First-principles data

crystal & space group & case & method & remark & result \\
\hline
hydroxylated α-quartz SiO$_{2}$(0001) (9.7 geminal silanols/nm²) & - & ordered monolayer of the aminosilane C10H16F9NSi (O-H* + R-SiMe2(NMe2) → O-SiMe2R* + HNMe2, R = 1H,1H,2H,2H-perfluorohexyl), grafting density 1.95 molecules/nm², 2 per simulation cell & r²SCAN+rVV10 on rev-vdW-DF2 geometries & not checked against measurements & per-molecule reaction energy ΔE$_{r}$ (from the uncoated surface and gaseous reactant, ΔE$_{r}$ < 0 favorable) -0.97 eV \\
monoclinic P21/c Hf$_{0.25}$Zr$_{0.75}$O$_{2}$ with 6.25% cation-site Sr doping and 3.12% of O sites vacant for charge compensation & - & relaxed lattice parameters and positions (zero stress), one Zr$_{23}$Hf$_{7}$Sr$_{2}$O$_{62}$ SQS, no configurational averaging & DFT-PBEsol & - & direction-averaged clamped-strain static permittivity 20.2; lowest principal static κ at fixed strain 16.8; intermediate principal component of the static permittivity tensor (clamped) 21.4; ε$_{max}$^S (static, largest principal value) 22.4 \\
AlH(CH$_{3}$)$_{2}$* → AlH(CH$_{3}$)* + CH$_{3}$* on the (110) face of RhAl, Al/Rh-terminated, with 7.9 CH$_{3}$ nm⁻² preadsorbed & - & periodic surface cell of 1.01 square nanometres & harmonic transition-state theory on r²SCAN+rVV10//rev-vdW-DF2 & the same calculation in rev-vdW-DF2 missed its lab check on clean surfaces' barriers; the surface itself rearranges; the layer rearranges into a higher form than its reference, and a lower one may exist & log₁₀ of the forward rate constant k$_{f}$ (s⁻¹) at 200 °C -0.2; log₁₀ of the forward rate constant k$_{f}$ (s⁻¹) at 300 °C 1.6; log₁₀ of the forward rate constant k$_{f}$ (s⁻¹) at 400 °C 2.8; log10 of the reverse rate constant in s⁻¹ at 300 °C, per site at unit coverages 0.1; log10(reaction probability per collision from the gas) at 300 °C, site blocking by the layer ignored -10.3 \\
cassiterite (tin(IV) oxide) & - & tantalum–zinc complex (TaSn–ZnSn), Q = 0, S = 1/2, point group ~Cs & PBEsol on HSE06 geometries & - & total spin population on the O atoms 1.03 electrons; total spin population on the Sn atoms -0.03 electrons; total spin population on the Ta atoms 0.00 electrons; total spin population on the Zn atoms 0.00 electrons \\
MgZnO$_{2}$ & Pmc2$_{1}$ & rhodium at the zinc position (RhZn), ordered alloy & r²SCAN with HSE06 band edges & less sure for a partly filled d or f shell; a charge may not be stable; an unsure finite-size correction; the host's gap may be too narrow & charge-state transition level (+3/+2) referenced to the VBM 0.15 eV; charge-state transition level (+3/+2) under the CBM 3.72 eV \\
cubic indium monophosphide & F$\bar{4}$3m & lithium at the indium position (LiIn), charge -2, Td symmetry, atom: the defect's Li, with 4 P as neighbours & DFT (r2SCAN) & - & maximum eigenvalue of the atom's 3×3 on-site Hessian block (all other atoms frozen) 3.73 eV/Å²; on-site IFC (intermediate axis, other atoms fixed) 3.72 eV/Å²; lowest eigenvalue of the single-atom Hessian (all other atoms frozen) 3.67 eV/Å² \\
θ-Al2O3 & C2/m & interstitial Pt, in the lowest form on its migration path & DFT (r2SCAN) & not checked against measurements & algebraically smallest eigenvalue of P$_{ij}$, the elastic dipole tensor, in the 0 charge state (positive if the crystal expands) 17.0 eV; intermediate principal elastic dipole component, charge 0 (sign convention: positive = expansive) 25.9 eV; maximum eigenvalue of the elastic dipole tensor P$_{ij}$ for q = 0 (positive = expansive) 32.3 eV \\
the reaction SiH2Cl2* → SiH2Cl* + Cl* on Ru/Si-terminated CsCl-type RuSi(110) precovered with 14.4 Si per nm² & - & 0.97 nm² cell & RPBE//rev-vdW-DF2 & not checked against measurements; the surface itself rearranges & reaction energy at infinite separation of the adsorbed species -0.43 eV \\
a 5-atom Fe cluster on β-Si3N4(10-10) with 4.5 NH2 and 4.5 NH per nm² & - & lowest form found, unreacted with the surface & rev-vdW-DF2 & the same calculation in r2SCAN+rVV10 missed its lab check; may include a change of the surface itself; a cluster changed between flat and heaped in this method; the flat form isn't level & energy per atom above the bulk-metal reference 1.99 eV; mean adsorption energy per atom relative to free atoms (positive = exothermic) 3.04 eV \\
dissociation of the allyl ligand from Sn(allyl)Cl$_{3}$ in the gas phase, yielding SnCl$_{3}$ + allyl & - & - & CCSD(T)//ωB97X-D3(BJ) & not checked against measurements & BDE at 0 K 2.34 eV \\
4H-carborundum & - & sulfur at the carbon position (SC), 4H polytype, charge +2, C3v symmetry, atom: the defect's S, with 4 Si as neighbours & PBEsol at r²SCAN's lattice & - & highest single-atom vibrational wavenumber with all other atoms frozen 401 cm-1 \\
rutile germanium(IV) oxide & P4$_{2}$/mnm & yttrium at the germanium position (YGe), charge +1, spin 1, about C2v symmetry, nucleus: O with 2 Ge at 1.94 to 1.98 Å and 1 Y at 2.32 Å, with the most spin, mean of 2 alike & r²SCAN on HSE06 geometries & - & electric quadrupole interaction constant eQV_zz/h of O-17 -7.70 MHz; atomic spin population (Voronoi partitioning) 0.618 electrons \\
interstitial H in amorphous In-Ga-Sn-Zn oxide (In:Ga:Sn:Zn = 2:1:1:2) & - & sample mean & HSE06 (relaxed in HSE06) & a learned potential made the glass; not checked against measurements; the RPA puts such levels lower in energy & E$_{CBM}$ − ε(+1/-1) for the lowest-energy site at each q (hydride only at q = -1) -1.07 eV \\
the reaction WCl6(g) + 2 NH3(g) → W(s) + N2(g) + 6 HCl(g) & - & - & r²SCAN+rVV10//rev-vdW-DF2 & this method missed its lab check, putting depositions too far uphill & reaction energy from total electronic energies 3.14 eV; reaction Gibbs energy at 200 °C with all gaseous species at partial pressures of 1 bar -0.14 eV; reaction Gibbs energy at 300 °C with all gaseous species at partial pressures of 1 bar -0.69 eV; reaction Gibbs energy at 400 °C with all gaseous species at partial pressures of 1 bar -1.25 eV \\
(111) facet of In$_{2}$O$_{3}$ in the bixbyite structure, hydroxylated to 3.4 bridging OH per nm² & - & surface In atom (bonded to 5 O; 1.5 Å below the adsorbate-free surface's top heavy atom) beside the adsorbed product of the step O-Sn(NMe2)3* + H2O → O-Sn(NMe2)2(OH)* + HNMe2 (earlier: Sn(NMe2)4 binds at O-H and loses NMe2 as HNMe2), θ = 0.56 nm⁻² & r²SCAN ΔSCF on r²SCAN+rVV10 geometries & its lab check passed, but had no case like this; its calibration, in a metal, may not carry over; the product may have lower forms & In 3d5/2 binding energy (referenced to the vacuum level of the adsorbate-free surface, calibrated to one measured line) 448.68 eV \\
bare Si(100), with buckled dimers (p(2×2)) & - & one impact of a neutral 75 eV Ar atom, incident along the normal, on a line that passes 1.79 Å from Si at the top and 0.84 Å from Si 1.4 Å below the top, slab at 0 K & r²SCAN molecular dynamics & the slab is thin for this impact; one trajectory, not a mean & maximum depth d$_{max}$ of Ar below the topmost host atom (negative above it) 5.00 Å \\
4H-SiC:Mg (P63mc, 1.56% of Si sites, [Mg] = 7.6×10²⁰ cm⁻³) & - & uncharged dopants in a regular array, each on a quasi-cubic site next to 4 carbon atoms, r2SCAN lattice as before doping, 3m symmetry at the dopant, SOC ignored & TASK on r²SCAN geometries & not checked against measurements; another form is close in energy, and other methods may prefer it; the valence band edge is ill-defined & calculated average minority-spin in-gap impurity band energy relative to the VBM 0.26 eV; calculated lower edge of the minority-spin impurity band in the gap relative to the VBM -0.04 eV; calculated minority-spin in-gap impurity band maximum above the valence band edge 0.49 eV; fractional occupancy of the in-gap impurity band in the minority-spin channel 33 %; Mg character of the minority-spin in-gap impurity band 4 %; in-gap IB weight on the NN atoms of Mg (minority spin, ↓) 42 % \\
gaseous GaF2 & - & name: gallium difluoride & G0W0@ωB97X-D3(BJ)//ωB97X-D3(BJ) & not checked against measurements & E$_{B}$ of occupied level 7 (numbered from the HOMO, degenerate levels grouped) 17.3 eV; E$_{B}$ of occupied level 8 (numbered from the HOMO, degenerate levels grouped) 28.2 eV; E$_{B}$ of occupied level 9 (numbered from the HOMO, degenerate levels grouped) 28.5 eV; E$_{B}$ of occupied level 10 (numbered from the HOMO, degenerate levels grouped) 35.8 eV \\
amorphous indium gallium zinc oxide with an atomic ratio of In:Ga:Zn = 5:1:3 & - & Zn atom (neighbours O at 1.93, 1.94 and 1.96 Å; H at 1.70 Å; nearest metal In at 2.96 Å; 1.7 Å from the defect) at interstitial H (charge -1; as H on metal; nearest metals Zn at 1.7 Å, In at 1.9 Å, Zn at 2.5 Å, Ga at 2.9 Å and In at 3.2 Å) & r²SCAN ΔSCF & not checked against measurements; a learned potential made the glass; usually not the lowest form at this charge; without the cell's charged background, about 0.2 eV higher per unit of positive charge & core-electron binding energy shift ΔCEBE of Zn 2p from the Zn mean in the defect-free film 0.17 eV \\
HfZrO$_{4}$ (hafnium zirconate) & Cmmm & lanthanum at the hafnium position (LaHf) & hybrid DFT (HSE06) & less sure for a partly filled d or f shell; the host's gap may be too narrow; not checked against measurements & charge-state transition level (+1/-1) referenced to the VBM 0.65 eV; charge-state transition level (+1/-1) under the CBM 4.71 eV \\
gaseous Nb(NMe2)2 & - & name: bis(dimethylamido)niobium & G0W0@ωB97X-D3(BJ)//ωB97X-D3(BJ) & not checked against measurements & E$_{B}$ of occupied level 7 (numbered from the HOMO, degenerate levels grouped) 11.2 eV; E$_{B}$ of occupied level 8 (numbered from the HOMO, degenerate levels grouped) 13.1 eV; E$_{B}$ of occupied level 9 (numbered from the HOMO, degenerate levels grouped) 13.8 eV; E$_{B}$ of occupied level 10 (numbered from the HOMO, degenerate levels grouped) 15.1 eV; E$_{B}$ of occupied level 11 (numbered from the HOMO, degenerate levels grouped) 15.4 eV; E$_{B}$ of occupied level 12 (numbered from the HOMO, degenerate levels grouped) 15.9 eV \\
amorphous indium gallium zinc oxide with an atomic ratio of In:Ga:Zn = 2:3:1 & - & O atom (bonded to 2 Ga and 1 Zn at 1.81 to 1.93 Å), non-defective cell, melt-quench realization 7 & r²SCAN with semicore states & such values missed their lab check; a learned potential made the glass & ¹⁷O QCC (C_Q) 4.60 MHz \\
wz-Zn$_{0.67}$Mg$_{0.33}$O with In and compensating vacancies on 4.17% and 2.08% of the cation lattice sites, respectively & - & relaxed lattice parameters and positions (zero stress), one Zn$_{29}$Mg$_{16}$In$_{2}$O$_{48}$ SQS, no configurational averaging & hybrid DFT (HSE06) & not checked against measurements & cell length a 3.283 Å; c-axis lattice constant 5.145 Å \\
interfacial N dangling bond backed by three Ga, with H added, in HfO$_{2}$/GaN(0001) & - & N-face GaN(000$\bar{1}$)/HfO$_{2}$, interface no. 2, 1.3 Å on the GaN side & hybrid DFT (HSE06) & one site in one model; the defect moves or rebonds away from this site; a lower structure may be missing; not checked against measurements & H binding energy E$_{b}$ (free-atom reference, E$_{F}$ at the GaN VBM, positive = bound) 3.13 eV \\